compound	space group	case	functional	remark	result
zircon-type hafnium silicate	-	Cu dopant on a Hf site (Cu_Hf), charge -2, spin 1/2, about C2v symmetry, nucleus: O with 1 Si at 1.63 Å and 2 Hf at 2.11 to 2.30 Å, 4.49 Å from the atom with the most spin, mean of 2 alike	r²SCAN on HSE06 geometries	-	nuclear quadrupole coupling constant of ¹⁷O -2.84 MHz; site spin magnetisation (Voronoi-cell integration) 0.006 electrons
alpha-alumina	-	Ga dopant on an Al site neighboring a Zn dopant on an Al site (Ga_Al–Zn_Al), charge +1, spin 1, about C1 symmetry, nucleus: O with 3 Al at 1.87 to 1.96 Å and 1 Zn at 1.92 Å, 2.76 Å from the atom with the most spin	r²SCAN on HSE06 geometries	HSE06, which gave the structure, may spread the hole too far	nuclear quadrupole coupling constant of ¹⁷O -4.39 MHz; site spin magnetisation (Voronoi-cell integration) 0.165 electrons
monoclinic gallium oxide	-	Ca dopant on a Ga site (Ca_Ga), charge +1, spin 1, on the Ga site with 6 O at a mean 2.00 Å, about C1 symmetry, nucleus: O with 3 Ga at 1.84 to 1.98 Å, 2.73 Å from the atom with the most spin	r²SCAN on HSE06 geometries	-	nuclear quadrupole coupling constant of ¹⁷O 2.90 MHz; site spin magnetisation (Voronoi-cell integration) 0.135 electrons
ferroelectric orthorhombic hafnium oxide	-	interstitial O neighboring interstitial O (O_i–O_i), charge -1, spin 1/2, about C1 symmetry, nucleus: O with 3 Hf at 2.03 to 2.29 Å, 4.03 Å from the atom with the most spin	r²SCAN on HSE06 geometries	this charge is never the stable one; the electron may be partly the host's own	nuclear quadrupole coupling constant of ¹⁷O 1.81 MHz; site spin magnetisation (Voronoi-cell integration) 0.032 electrons
HfZrO4 (HZO)	Pc	Au dopant on a Hf site (Au_Hf), polar orthorhombic phase, Hf and Zr in alternate (001) planes, charge -2, spin 1/2, about C1 symmetry, nucleus: O with 2 Zr at 2.10 to 2.30 Å and 2 Hf at 2.15 to 2.23 Å, 4.46 Å from the atom with the most spin	r²SCAN on HSE06 geometries	-	nuclear quadrupole coupling constant of ¹⁷O -1.46 MHz; site spin magnetisation (Voronoi-cell integration) 0.010 electrons
monoclinic ZrO2	P21/c	Y on Zr's site, charge 0, spin 1/2, about C1 symmetry, nucleus: O with 3 Zr at 2.06 to 2.18 Å, 2.68 Å from the atom with the most spin	r²SCAN on HSE06 geometries	a lower, rearranged state exists; the sign means little, as η is near 1	nuclear quadrupole coupling constant of ¹⁷O 1.11 MHz